Computed values

r2SCAN meta-GGA run on Y2ScAl (Imm2) finished: d_NN(Sc–Al) = 2.91 Å, d_NN(Y–Al) = 3.13 Å
r2SCAN+rVV10 run on MnNdRbTe3 (Cmcm, no. 63) finished: cell volume per atom = 36 Å³/atom
HSE06 hybrid DFT run on CoPtRh (C2/m, no. 12) finished: calculated E_gap = 0.0 eV
r2SCAN meta-GGA run on SrIr2Zn9 (I41/amd) finished: average QTAIM atomic volume of Sr = 18.4 Å3, average QTAIM atomic volume of Ir = 22.1 Å3, average QTAIM atomic volume of Zn = 14.5 Å3
r2SCAN meta-GGA run on Ca3LaSn2 (Pmc21, no. 26) finished: magnetization M = 0.2 Bohr magnetons per atom
r2SCAN meta-GGA run on CuNbN2 (R-3m) finished: pressure derivative of the band gap = -6.8 meV/GPa, calculated slope of E_g versus the natural logarithm of volume = 1.41 eV, calculated volume deformation potential of the minimum direct band gap = 1.22 eV, bulk modulus = 208 GPa
r2SCAN shifted to the HSE06 gap run on F6Sn2Sr (C2/c, no. 15) finished: index of refraction along b at a wavelength of 589 nm = 1.74, refractive index n for 589 nm light polarised at 4° to the c axis = 1.79, refractive index n for 589 nm light polarised nearly normal to the b–c plane = 1.85
r2SCAN+rVV10 run on BTe4Y5 (I4, no. 79) finished: single-crystal elastic constant C16 = -10.5 GPa
HSE06 hybrid DFT run on Br3Ca6N2P (C2/m, no. 12) finished: calculated min. direct gap = 3.02 eV, calculated E_g^SOC = 3.02 eV
r2SCAN meta-GGA run on ScTiPt2Cu2Al2 (P-4m2) finished: mean net atomic charge of Sc from Bader analysis = 1.60 e, mean net atomic charge of Ti from Bader analysis = 1.51 e, mean net atomic charge of Pt from Bader analysis = -2.60 e, mean net atomic charge of Cu from Bader analysis = -0.57 e, mean net atomic charge of Al from Bader analysis = 1.61 e
r2SCAN meta-GGA run on alpha-spodumene (AlLiO6Si2) finished: m_e*[010] = 0.47 m0, m_e* (13° from [10−1]) = 0.48 m0, m_e* (21° from [101]) = 0.49 m0
r2SCAN meta-GGA run on Nb2PdPt6 (C2/m) finished: lightness (L*) = 81, CIELAB a* = 2, CIELAB b* = -2, colour coordinate C* (CIELAB) = 2